Calculated properties

| compound | system | functional | remark | result |
|---|---|---|---|---|
| amorphous SiO2 with 4.1 OH per nm² | reaction O-[C3H9Si]* + Ni(dmap)2 → O-Ni(dmap)* + [C3H9Si]dmap (Ni(dmap)2 = bis(1-dimethylamino-2-propoxo)nickel) at a full inhibitor layer of (dimethylamino)trimethylsilane (bound by SiMe3(NMe2) + H* → SiC3H9* + C2H7N; 2.8 per nm²), less one molecule per cell,, 1.45 nm² cell | ωB97M-V//r2SCAN+rVV10 | not checked against measurements; one patch of a glass that a learned potential made; the slab has a lower form | TS energy relative to separated reactants 1.62 eV; activation barrier from the adsorbed state 2.68 eV; ΔE, separated reactants → separated products 1.35 eV |
| clean (110) surface of tungsten | reaction Mo(cht)(CO)3 → C10H7MoO3* + H* (by C-H scission; Mo(cht)(CO)3 = tricarbonyl(cycloheptatriene)molybdenum) at a full inhibitor layer of butanal (bound by butanal → C4H7O* + ½ H2; 4.0 per nm²), 1.48 nm² periodic slab model | r2SCAN+rVV10 | not checked against measurements; a product has no bond to the surface, and might desorb | ΔE, separated reactants → adsorbed products -0.24 eV |